First-principles data

TeO$_2$ (space group P4$_2$/mbc)
functional: HSE06+D3(BJ)
formation energy per atom: -0.93 eV atom⁻¹
experiment: TeO2 (P41212): formation enthalpy -77.3 kcal/mol (298 K)